Simulation summary

- GaP [R-3m], +1.2% biaxial strain in the (0001) plane: GGA-PBEsol out-of-plane strain ε⊥ for the (0001) orientation -0.382 %
- hexagonal MoNbS4 [P-6m2], biaxially strained by +4.5% in the (0001) plane: PBE+D3(BJ) out-of-plane strain ε⊥ for the (0001) orientation -1.205 %
- hexagonal GaTi6As [P-6m2], biaxially strained by +1% in the (0001) plane: GGA-PBEsol out-of-plane strain ε⊥ for the (0001) orientation -0.688 %
- hexagonal MoTiN2 [P6_3/mmc], biaxially strained by -2% in the (0001) plane: GGA-PBE out-of-plane strain ε⊥ for the (0001) orientation 0.823 %
- rhombohedral Ni3Cr [R-3m], biaxially strained by -3.6% in the (0001) plane: GGA-PBE out-of-plane strain ε⊥ for the (0001) orientation 2.221 %
- trigonal Sn3S5Se [P3m1], biaxially strained by +0.75% in the (0001) plane: PBE+D3(BJ) out-of-plane strain ε⊥ for the (0001) orientation -0.710 %
- PtCuSn2 [P-3m1], +0.8% biaxial strain in the (0001) plane: GGA-PBEsol out-of-plane strain ε⊥ for the (0001) orientation -0.646 %
- W2Sn2S5Te3 [P3m1], -1% biaxial strain in the (0001) plane: r2SCAN+D3(BJ) out-of-plane strain ε⊥ for the (0001) orientation 0.503 %
- alpha-GaPO4, biaxially strained by +1.2% in the (0001) plane: DFT-LDA out-of-plane strain ε⊥ for the (0001) orientation -0.564 %
- trigonal BiGaO4 [P3_121], biaxially strained by -3% in the (0001) plane: GGA-PBE out-of-plane strain ε⊥ for the (0001) orientation 1.615 %
- rhombohedral TaNaN2 [R-3m], biaxially strained by +3% in the (0001) plane: GGA-PBEsol out-of-plane strain ε⊥ for the (0001) orientation -1.161 %
- 1T-SnSSe, biaxially strained by +1% in the (0001) plane: PBE+D3(BJ) out-of-plane strain ε⊥ for the (0001) orientation -1.033 %